With r²SCAN, we obtain for a W_i center in zinc-blende BP (space group F-43m) (zero net charge) (remark: rough, as a distortion around the defect is nearly unstable; its structure depends on the supercell's size) a spring constant for stretching between tungsten and the closest boron atom of 11.7 eV/Å², a W–B stretching force constant for the 2nd to 4th nearest B atoms of 10.0 eV/Å², a k_stretch(W–P) for the 3 nearest P atoms of 9.4 eV/Å² and a W–P stretching force constant for the 4th to 6th nearest P atoms of 9.1 eV/Å².